When PrBi2O4I (space group P4/mmm, No. 123) (under 4 GPa) is calculated with GGA-PBEsol, the relative volume change is -5.497 %. We ran r²SCAN on Nb5CN4 (space group R-3m, No. 166) (under 3 GPa) and found that its relative volume change is -0.942 %. When CaSrSn2O6 (space group P4/mmm) (at 1.5 GPa) is calculated with GGA-PBEsol, the relative volume change is -0.910 %. When MoReS4 (space group P-6m2, No. 187) (under 4 GPa) is calculated with PBE+D3(BJ), the relative volume change is -5.921 %. We ran GGA-PBEsol on MnB2 (space group P6/mmm) (at 5 GPa) and found that its relative volume change is -1.891 %. When Fe2Si (diiron silicide) (space group P63/mmc, No. 194) (under 3 GPa) is calculated with GGA-PBEsol, the relative volume change is -1.338 %. When HfZrO4 (space group P-4m2) (at 16 GPa) is calculated with GGA-PBEsol, the relative volume change is -6.617 %. When ordered Zr0.5Ti0.5O2 (space group P-4m2, No. 115) (under 4 GPa) is calculated with GGA-PBEsol, the relative volume change is -2.118 %. We ran GGA-PBEsol on Na2Mn3VO8 (space group R-3m, No. 166) (under 2 GPa) and found that its relative volume change is -1.427 %. We ran GGA-PBEsol on ScTaO4 (scandium tantalate) (space group P-4m2, No. 115) (under 7.5 GPa) and found that its relative volume change is -3.501 %. We ran GGA-PBEsol on YbSnWO6 (space group P4mm) (at 3 GPa) and found that its relative volume change is -1.614 %. We ran r²SCAN on Zr2Si3C3Sn2 (space group P3m1, No. 156) (under 2 GPa) and found that its relative volume change is -1.648 %. When AgLaNb2O7 (space group I-4m2, No. 119) (under 10 GPa) is calculated with GGA-PBEsol, the relative volume change is -7.842 %. We ran GGA-PBE on La2FeAlO6 (space group P4/mmm) (at 20 GPa) and found that its relative volume change is -8.449 %. When PdTe2 (space group P-3m1) (at 6 GPa) is calculated with r²SCAN, the relative volume change is -8.237 %. When ilmenite-type calcium stannate (under 6 GPa) is calculated with GGA-PBEsol, the relative volume change is -4.186 %. When Ba2Ag2CSe (space group P-6m2) (at 0.5 GPa) is calculated with GGA-PBEsol, the relative volume change is -1.003 %. When Pt2Al3 (space group P-3m1) (at 8 GPa) is calculated with r²SCAN, the relative volume change is -4.178 %. When AlB2-type tantalum diboride (space group P6/mmm, No. 191) (under 4 GPa) is calculated with GGA-PBE, the relative volume change is -1.287 %. We ran GGA-PBE on MgZnNI (space group R3m, No. 160) (under 4 GPa) and found that its relative volume change is -5.640 %. We ran GGA-PBE on BaZrAu4Al4 (space group P4mm, No. 99) (under 4 GPa) and found that its relative volume change is -4.179 %. When W3ReSe8 (space group P-6m2, No. 187) (under 6 GPa) is calculated with PBE+D3(BJ), the relative volume change is -8.165 %. We ran GGA-PBEsol on ordered Si1.5Ge0.5C (space group P3m1, No. 156) (under 15 GPa) and found that its relative volume change is -8.615 %. When TiVMoN3 (space group P3m1, No. 156) (under 1.5 GPa) is calculated with GGA-PBE, the relative volume change is -0.483 %. We ran GGA-PBEsol on CoAlO3 (space group R-3, No. 148) (under 3 GPa) and found that its relative volume change is -1.139 %. We ran r²SCAN+D3(BJ) on YNbSe2Te2 (space group P-6m2) (at 2 GPa) and found that its relative volume change is -4.576 %. We ran r²SCAN+rVV10 on ordered WS0.5Se0.5Te (space group P3m1, No. 156) (under 1 GPa) and found that its relative volume change is -2.188 %. We ran GGA-PBEsol on YSc4GaN6 (space group P4mm, No. 99) (under 9 GPa) and found that its relative volume change is -4.272 %. When InB2N2Sb (space group P3m1, No. 156) (under 6 GPa) is calculated with r²SCAN+D3(BJ), the relative volume change is -4.588 %. When CoRhAs (space group P-62m, No. 189) (under 2 GPa) is calculated with GGA-PBEsol, the relative volume change is -0.954 %. When TaSnPtS6 (space group P3m1, No. 156) (under 3 GPa) is calculated with rev-vdW-DF2, the relative volume change is -6.545 %. When ordered Sn1.5Ge1.5As4 (space group R-3m, No. 166) (under 1 GPa) is calculated with r²SCAN, the relative volume change is -1.579 %.